Relaxed structures from a DFT study of the reaction O-Mn(EtCp)* + NH3 → O-Mn(NH2)* + EtCpH (co-reactant's ligand exchange; following O-H* + Mn(EtCp)2 → O-Mn(EtCp)* + EtCpH; the grafted Mn is bonded to one O and one OH of the surface) on α-cristobalite SiO2(101) with 4.9 single silanols per nm²

They can include metastable forms and reference structures, such as a clean host or a free molecule. Learned potentials proposed many of the starting structures, and made any amorphous part.

A slab (C7H24MnO64Si32, net moment 5 μB), relaxed in r2SCAN+rVV10 with the first 40 atoms held:
128
Lattice="12.8567 0 0 -2.0524 12.6918 0 0 0 25" pbc="T T F"
H 7.08 2.814 6
H 3.353 5.987 6
H -0.375 9.16 6
H 8.755 12.333 6
H 1.73 0.184 6.474
H 10.859 3.357 6.474
H 7.132 6.53 6.474
H 3.405 9.703 6.474
O 5.86 1.102 7.332
O 2.133 4.275 7.332
O 11.262 7.448 7.332
O 7.535 10.621 7.332
Si 6.589 2.542 7.355
Si 2.862 5.715 7.355
Si -0.866 8.888 7.355
Si 8.264 12.061 7.355
Si 2.254 0.294 7.843
O 9.266 0.518 7.774
Si 11.383 3.467 7.843
O 5.539 3.691 7.774
Si 7.656 6.64 7.843
O 1.812 6.864 7.774
Si 3.929 9.813 7.843
O 10.942 10.037 7.774
O 0 2.816 7.898
O 9.129 5.989 7.898
O 5.402 9.162 7.898
O 1.675 12.335 7.898
Si 5.232 0.017 8.345
O 2.383 1.84 8.29
Si 1.505 3.19 8.345
O 11.512 5.013 8.29
Si 10.634 6.363 8.345
O 7.785 8.186 8.29
Si 6.907 9.536 8.345
O 4.058 11.358 8.29
O 7.806 2.577 8.414
O 4.078 5.75 8.414
O 0.351 8.923 8.414
O 9.48 12.096 8.414
Si 9.106 1.72 8.85
O 10.407 2.676 8.864
Si 5.376 4.889 8.855
O 6.678 5.847 8.865
Si 1.652 8.068 8.859
O 2.957 9.018 8.862
Si 10.777 11.238 8.851
O -0.776 12.192 8.864
O 5.288 0.662 9.817
O 1.52 3.824 9.829
O 10.651 7.002 9.825
O 6.912 10.166 9.833
O 5.18 4.299 10.347
O 10.547 10.666 10.342
O 8.923 1.147 10.351
O 1.47 7.535 10.375
O 1.724 11.67 11.139
Si 4.557 0.39 11.224
O 9.164 5.356 11.234
O 0.037 2.184 11.252
Si 0.851 3.586 11.274
Si 9.966 6.763 11.261
O 5.465 8.508 11.273
Si 6.247 9.925 11.278
O 3.542 1.61 11.516
O -0.142 4.815 11.612
O 8.954 7.978 11.592
O 5.233 11.138 11.622
Si 9.388 1.375 11.885
Si 5.628 4.496 11.892
Si 1.91 7.768 11.922
Si 11.048 10.872 11.869
O 7.113 3.917 12.149
O -0.342 10.252 12.065
O 10.847 0.757 12.168
O 3.374 7.149 12.202
O -1.689 12.439 12.244
O 9.498 2.941 12.255
O 5.718 6.063 12.261
O 2.014 9.325 12.331
O 5.701 0.412 12.38
Si 12.401 1.128 12.387
O 2.009 3.57 12.405
Si 8.656 4.313 12.374
O 11.118 6.774 12.397
Si 4.937 7.466 12.408
O 7.407 9.96 12.407
Si 1.181 10.728 12.367
Si 3.323 2.673 12.721
Si 8.735 9.096 12.744
Si 4.996 12.299 12.72
O 8.315 0.599 12.822
O 4.589 3.68 12.829
Si -0.399 5.938 12.752
O 0.849 6.959 12.845
O 10 10.094 12.833
O 1.403 11.537 13.723
O 8.889 5 13.836
O -0.211 1.789 13.855
O 5.219 8.108 13.877
H 3.184 0.881 14.033
O 3.014 1.84 14.083
H 0.699 1.74 14.182
H 9.794 4.952 14.174
O -0.744 5.222 14.175
H 6.141 8.09 14.168
O 8.395 8.369 14.165
O 4.695 11.613 14.196
H 8.771 7.495 14.318
H -0.325 4.377 14.366
H 5.363 11.002 14.53
H 0.057 8.491 14.863
Mn 2.643 10.973 15.1
H 2.692 7.905 15.239
H -0.805 10.815 15.336
H 10.817 9.58 15.604
C 2.585 8.751 15.903
C -0.009 8.875 15.886
C -1.079 9.958 15.958
C 1.355 9.324 16.322
H 4.703 9.228 16.418
H -0.317 8.019 16.5
C 3.653 9.462 16.514
H -1.219 10.314 16.98
C 1.668 10.415 17.17
C 3.087 10.505 17.293
H 0.957 11.07 17.651
H 3.628 11.208 17.909

A slab (H17MnNO64Si32, net moment 5 μB), relaxed in r2SCAN+rVV10 with the first 40 atoms held:
115
Lattice="12.8567 0 0 -2.0524 12.6918 0 0 0 25" pbc="T T F"
H 7.08 2.814 6
H 3.353 5.987 6
H -0.375 9.16 6
H 8.755 12.333 6
H 1.73 0.184 6.474
H 10.859 3.357 6.474
H 7.132 6.53 6.474
H 3.405 9.703 6.474
O 5.86 1.102 7.332
O 2.133 4.275 7.332
O 11.262 7.448 7.332
O 7.535 10.621 7.332
Si 6.589 2.542 7.355
Si 2.862 5.715 7.355
Si -0.866 8.888 7.355
Si 8.264 12.061 7.355
Si 2.254 0.294 7.843
O 9.266 0.518 7.774
Si 11.383 3.467 7.843
O 5.539 3.691 7.774
Si 7.656 6.64 7.843
O 1.812 6.864 7.774
Si 3.929 9.813 7.843
O 10.942 10.037 7.774
O 0 2.816 7.898
O 9.129 5.989 7.898
O 5.402 9.162 7.898
O 1.675 12.335 7.898
Si 5.232 0.017 8.345
O 2.383 1.84 8.29
Si 1.505 3.19 8.345
O 11.512 5.013 8.29
Si 10.634 6.363 8.345
O 7.785 8.186 8.29
Si 6.907 9.536 8.345
O 4.058 11.358 8.29
O 7.806 2.577 8.414
O 4.078 5.75 8.414
O 0.351 8.923 8.414
O 9.48 12.096 8.414
Si 9.104 1.719 8.849
O 10.409 2.672 8.866
Si 5.379 4.894 8.854
O 6.682 5.848 8.864
Si 1.65 8.068 8.857
O 2.956 9.017 8.861
Si 10.777 11.235 8.853
O -0.78 12.196 8.864
O 5.267 0.644 9.832
O 1.512 3.8 9.841
O 10.66 7.008 9.822
O 6.937 10.187 9.818
O 8.897 1.146 10.346
O 10.559 10.65 10.34
O 5.196 4.34 10.363
O 1.458 7.514 10.362
O 9.237 5.319 11.232
O 5.479 8.509 11.21
Si 6.258 9.928 11.25
O 1.689 11.691 11.213
Si 4.554 0.387 11.253
O 0.049 2.186 11.33
Si 0.859 3.59 11.296
Si 9.989 6.754 11.26
O 3.591 1.648 11.575
O -0.131 4.818 11.628
O 8.947 7.941 11.594
O 5.231 11.132 11.578
Si 9.365 1.34 11.88
Si 5.679 4.554 11.896
Si 1.928 7.76 11.897
Si 11.058 10.829 11.872
O 10.827 0.694 12.116
O 7.153 3.952 12.136
O 3.397 7.126 12.132
O -0.335 10.214 12.08
O 9.509 2.899 12.274
O 5.769 6.116 12.294
O 2.046 9.313 12.287
O -1.707 12.401 12.256
O 5.698 0.372 12.42
Si 12.37 1.078 12.377
O 2.027 3.584 12.419
Si 8.704 4.296 12.379
O 11.143 6.791 12.392
Si 4.941 7.501 12.368
O 7.411 9.946 12.382
Si 1.185 10.693 12.428
Si 3.38 2.755 12.735
Si 8.723 9.069 12.739
Si 5.009 12.234 12.742
O 8.304 0.568 12.825
O 4.637 3.753 12.842
Si -0.377 5.96 12.756
O 0.886 6.956 12.845
O 9.999 10.056 12.829
O 8.944 4.988 13.835
O 5.155 8.237 13.811
O 1.367 11.412 13.819
O -0.225 1.743 13.857
O 3.181 1.99 14.175
H 9.853 4.964 14.163
O -0.736 5.26 14.186
H 6.057 8.214 14.161
O 8.361 8.349 14.155
H 4.771 10.514 14.154
O 4.746 11.482 14.166
H 2.26 1.753 14.343
H 8.721 7.47 14.313
H -0.19 4.522 14.468
H 12.255 1.27 14.604
Mn 2.501 12.643 14.756
N 5.613 1.056 15.865
H 5.321 1.952 16.23
H 6.445 0.763 16.356

A slab (H17MnNO64Si32, net moment 5 μB), relaxed in r2SCAN+rVV10 with the first 40 atoms held:
115
Lattice="12.8567 0 0 -2.0524 12.6918 0 0 0 25" pbc="T T F"
H 7.08 2.814 6
H 3.353 5.987 6
H -0.375 9.16 6
H 8.755 12.333 6
H 1.73 0.184 6.474
H 10.859 3.357 6.474
H 7.132 6.53 6.474
H 3.405 9.703 6.474
O 5.86 1.102 7.332
O 2.133 4.275 7.332
O 11.262 7.448 7.332
O 7.535 10.621 7.332
Si 6.589 2.542 7.355
Si 2.862 5.715 7.355
Si -0.866 8.888 7.355
Si 8.264 12.061 7.355
Si 2.254 0.294 7.843
O 9.266 0.518 7.774
Si 11.383 3.467 7.843
O 5.539 3.691 7.774
Si 7.656 6.64 7.843
O 1.812 6.864 7.774
Si 3.929 9.813 7.843
O 10.942 10.037 7.774
O 0 2.816 7.898
O 9.129 5.989 7.898
O 5.402 9.162 7.898
O 1.675 12.335 7.898
Si 5.232 0.017 8.345
O 2.383 1.84 8.29
Si 1.505 3.19 8.345
O 11.512 5.013 8.29
Si 10.634 6.363 8.345
O 7.785 8.186 8.29
Si 6.907 9.536 8.345
O 4.058 11.358 8.29
O 7.806 2.577 8.414
O 4.078 5.75 8.414
O 0.351 8.923 8.414
O 9.48 12.096 8.414
Si 10.777 11.239 8.847
Si 9.109 1.72 8.853
O 10.409 2.678 8.864
Si 5.377 4.891 8.858
O 6.68 5.846 8.863
Si 1.65 8.064 8.851
O 2.953 9.018 8.864
O -0.775 12.191 8.867
O 5.243 0.646 9.833
O 1.521 3.849 9.814
O 10.671 7.011 9.819
O 6.921 10.17 9.829
O 1.448 7.469 10.337
O 10.536 10.68 10.343
O 8.962 1.145 10.357
O 5.193 4.317 10.36
O 9.21 5.338 11.215
Si 4.61 0.398 11.297
O 0.162 2.134 11.254
Si 0.894 3.587 11.268
Si 9.998 6.752 11.254
O 5.512 8.511 11.291
Si 6.285 9.934 11.292
O 1.775 11.673 11.295
O -0.169 4.748 11.633
O 8.986 7.959 11.597
O 5.276 11.141 11.646
O 3.594 1.605 11.664
Si 9.442 1.368 11.889
Si 5.677 4.515 11.897
Si 1.955 7.67 11.863
Si 11.095 10.822 11.851
O -0.3 10.172 11.97
O 7.157 3.905 12.119
O 3.423 7.037 12.065
O 10.92 0.758 12.158
O 2.084 9.225 12.248
O 9.557 2.937 12.256
O 5.808 6.081 12.274
O -1.621 12.383 12.299
O 5.792 0.417 12.404
Si 12.477 1.095 12.37
O 2.063 3.641 12.372
Si 8.698 4.3 12.356
O 11.156 6.762 12.384
Si 4.949 7.445 12.382
O 7.475 9.958 12.391
Si 1.222 10.589 12.389
Si -0.377 5.91 12.746
O 8.393 0.601 12.84
Si 3.356 2.746 12.814
O 0.91 6.88 12.82
Si 8.777 9.074 12.753
O 10.066 10.058 12.847
Si 5.08 12.281 12.788
O 4.643 3.733 12.862
O 8.918 5.005 13.815
O -0.102 1.743 13.856
O 5.052 8.093 13.87
O 1.323 11.17 13.866
H 0.812 2.056 13.984
O 2.96 2.056 14.203
H 9.823 4.965 14.154
O -0.742 5.253 14.195
H 8.694 7.41 14.24
H 5.939 8.251 14.215
O 8.473 8.347 14.176
O 4.952 11.63 14.265
H 4.366 10.872 14.351
Mn 2.891 0.18 14.509
H -0.205 4.518 14.5
H 0.32 0.204 15.298
H -1.182 11.357 15.43
N -0.967 12.324 15.657
H -0.979 12.401 16.668
